Task: estimate the PBE+D3 result for zinc metasilicate (Cm).
Answer: conduction-band effective mass 0.32 mₑ

Task: estimate the PBEsol result for Pb2HgB2O6 (R-3m).
Answer: conduction-band effective mass 0.41 mₑ

Task: estimate the RPBE result for a sheet of GeSb2SeTe3 (-1.2% biaxial strain in its plane).
Answer: conduction-band effective mass 0.11 mₑ

Q: What does r2SCAN give for BaSrZr2O6 (P4/mmm) (+2% biaxial strain in the (001) plane)?
A: The conduction-band effective mass is 0.53 mₑ.

Q: What does WC give for Ta3VO10 (Amm2)?
A: The conduction-band effective mass is 1.33 mₑ.

Q: What does PBEsol give for RbKNb2O6 (P4/mmm) (+1.6% uniaxial strain along [001])?
A: The conduction-band effective mass is 0.38 mₑ.

Task: estimate the MS2 result for Cs2SnBrClI4 (I4mm) (-1.5% biaxial strain in the (001) plane).
Answer: conduction-band effective mass 0.33 mₑ

Task: estimate the rev-vdW-DF2 result for CuAlTi2O6 (R3) (-0.75% biaxial strain in the (0001) plane) (remark: doubtful).
Answer: conduction-band effective mass 2.96 mₑ

Task: estimate the PBE+D4 result for cesium bismuth bromide perovskite (+4.5% uniaxial strain along [1-100]).
Answer: conduction-band effective mass 0.40 mₑ

Q: What does r2SCAN give for CdSc2S4 (I-4)?
A: The conduction-band effective mass is 1.25 mₑ.

Q: What does LAK give for InAlO3 (P63/mmc) (+0.75% biaxial strain in the (0001) plane)?
A: The conduction-band effective mass is 0.29 mₑ.

Q: What does WC give for BiSbAs2O10 (P-1) (-2% biaxial strain in the (100) plane)?
A: The conduction-band effective mass is 0.67 mₑ.

Task: estimate the PBEsol result for BST50 (P4/mmm) (+4.5% shear strain between [110] and [001]) (remark: doubtful: the result may have an error that comes from the set-up or the analysis).
Answer: conduction-band effective mass 0.56 mₑ

Q: What does PW91 give for Y3Sc2InN6 (P2/m) (+1.5% uniaxial strain along [100])?
A: The conduction-band effective mass is 0.26 mₑ.

Q: What does PBEsol give for Sr2HgB2O6 (R-3m) (-1% biaxial strain in the (0001) plane)?
A: The conduction-band effective mass is 0.38 mₑ.

Q: What does PBEsol give for alpha-Ga4GeO8 (C2/m) (+6.75% shear strain between [010] and [001])?
A: The conduction-band effective mass is 0.26 mₑ.